SiO2 (amorphous, densified), one H2 molecule, diffusion bottleneck of a single cell, in an Si6O6 ring, centered 1.85 Å from the closest atom of the guest-free glass, closest contact d(H–O) = 2.06 Å; r²SCAN+rVV10 (remark: the glass is a bond-switching model); length of the hop over the barrier 3.8 Å; largest net move of an atom of the glass in the hop over the barrier 0.3 Å; barrier of that single hop from its shallower side (at coarser settings) 0.82 eV; barrier of that single hop from its deeper side (at coarser settings) 0.84 eV
cobalt metal (space group P6_3/mmc, no. 194), (0001) cleavage through a layer of substitutional Te on Co sites, Te coverage 4.78 atoms nm⁻² or 1 per 4 primitive 1×1 cells, no net cell charge, cleavage through a 1.98 Å interlayer gap, Te on the relaxed free surface after separation; GGA-PBEsol; Bader charge of Te -0.14 e; shortest Te-Co distance 2.664 Å; height of Te above the outermost host atom 1.03 Å; magnetic moment of Te 0.04 μB
one nickel adatom on free-standing graphene bearing a Stone-Wales defect, adsorbed state, 72-atom supercell of the sheet; r²SCAN+rVV10; work function (on the atom's side) 3.87 eV
amorphous InGaZnO4 with 6.9 OH per nm², Cl atom (bonded to In of the surface; accepting an H bond from O) of reacted SiMe3Cl (split into C3H9Si (on O) and Cl (on In)), coverage 0.86 per nm²; PBEsol ΔSCF on r²SCAN+rVV10 geometries (remark: its lab check passed, but had no case like this; one small patch, and a learned potential made the glass; the surface is metastable, as it has a lower form; other products may be lower); core-level Cl 2p3/2 binding energy (from the vacuum level of the adsorbate-free surface, calibrated to one measured line) 203.54 eV
gas-phase dissociative electron attachment e⁻ + ZrCl(OMe)3 → Zr(OMe)3⁻ + Cl; B2GP-PLYP-D3(BJ)//ωB97X-D3(BJ) (remark: not checked against measurements); thermochemical threshold energy at 0 K 4.92 eV
unimolecular decomposition of AlBrI2(g) to AlBrI(g) and I(g); ωB97M-V//ωB97X-D3(BJ) (remark: not checked against measurements); bond dissociation energy at 0 K 3.33 eV
O2/IrSi(011), Si-terminated, axes b < a < c; detailed balance with unit sticking on optB88-vdW//rev-vdW-DF2 (remark: the same calculation in rev-vdW-DF2 missed its lab check on binding energies; some starts fell apart, so it may be short-lived); log10 of the desorption rate constant in s⁻¹ (200 °C) -8.1; log10 of the desorption rate constant in s⁻¹ (300 °C) -3.9; log10 of the desorption rate constant in s⁻¹ (400 °C) -0.9
Pt (space group Fm-3m), free-standing 1.01 nm diameter [100] nanowire, 21 atoms per repeat, 300 K, current along the wire; r²SCAN on rescaled PBEsol geometries (remark: not checked against measurements); ballistic conductance (Fermi level shifted by -0.2 eV) 11.6 G₀; ballistic conductance (Fermi level shifted by -0.1 eV) 13.3 G₀; ballistic conductance (Fermi level shifted by +0.1 eV) 11.4 G₀; ballistic conductance (Fermi level shifted by +0.2 eV) 10.4 G₀